Calculated properties

r²SCAN gives HfTiSn intermetallic in P-62m a formation energy from the elements of -0.4 eV atom⁻¹.

rVV10 gives Zr4CN3 in P4/mmm (remark: doubtful: it includes the strain energy of another functional's geometry) a formation energy from the elements of -1.6 eV atom⁻¹.